## orthorhombic V3Ir5 (No. 38)
MS2 results
calculated band-gap energy: 0.00 eV

## tetragonal NiCoS2 (No. 115)
rev-vdW-DF2 results
remark: not the ground state; doubtful
formation enthalpy: -0.43 eV atom⁻¹

## rhombohedral GaAl3As3Sb (No. 160)
DD-RSH-CAM results
calculated band-gap energy: 1.30 eV

## monoclinic Cs4Ca2Te3S (No. 8), shear strain of +1.5% between the [001] and [010] directions
SCAN results
calculated band-gap energy: 2.66 eV

## cubic CaLaAgCu (No. 216)
LDA results
mean density of states in a window of roughly ±0.2 eV centred on EF: 0.703 states/eV per atom
Fermi-surface average of vF: 4.328 10⁵ m/s
G_VRH: 23.54 GPa
E_VRH: 62.50 GPa
elastic constant C11: 86.21 GPa
elastic constant C12: 47.47 GPa

## monoclinic Na2CaHfTe4 (No. 10), under biaxial strain of -0.8% in the (001) plane
PET-OMAD-S (machine-learned potential) results
volume per atom: 29.3 Å^3/atom

## tetragonal Zr5Li (No. 123)
r²SCAN results
mean density of states in a window of roughly ±0.2 eV centred on EF: 1.099 states/eV per atom

## TaNbAl (I4mm)
PBEsol results
elastic constant C13: 116.5 GPa
elastic constant C33: 247.9 GPa
elastic constant C44: 56.03 GPa
unscreened plasma energy averaged over polarisation directions: 4.021 eV
unscreened plasma energy in the basal plane: 3.748 eV
c-axis unscreened plasma energy: 4.516 eV

## monoclinic Be2Zn2TeS3 (No. 6)
PBEsol results
incompressibility: 76 GPa

## tetragonal CsNa4CuO2Se (No. 123)
PBEsol results
elastic constant C13: 12.86 GPa
elastic constant C33: 88.97 GPa
elastic constant C44: 5.42 GPa
Poisson's ratio from the Hill-averaged bulk and shear moduli: 0.323

## rhombohedral Al5P2As2Bi (No. 160), under biaxial strain of -1.5% in the (0001) plane
r²SCAN results
lattice constant a: 3.981 angstrom
lattice constant c: 50.22 angstrom
crystallographic density Dx: 4.016 g/cm^3
⟨dNN⟩: 2.424 angstrom
shortest Al nearest-neighbour distance: 2.361 angstrom
distance from aluminum to the furthest atom in its first coordination sphere: 2.716 angstrom

## orthorhombic CsLaZnTe3 (No. 63)
r²SCAN results
formation enthalpy: -1.38 eV atom⁻¹

## rhombohedral PdNi2Sn4 (No. 166), P = 8 GPa
r²SCAN results
volume per atom: 17.9 Å^3/atom

## monoclinic Na4AuIBrCl (No. 10), ε_[001] = -0.8%, uniaxial
r²SCAN results
calculated band-gap energy: 2.79 eV

## trigonal AuSbAs (No. 156)
PBEsol results
mean density of states in a window of roughly ±0.2 eV centred on EF: 0.482 states/eV per atom
Fermi-surface average of vF: 9.283 10⁵ m/s

## orthorhombic Ca2Al3 (No. 43)
PBEsol results
bulk resistivity at room temperature: 53.4 μΩ-cm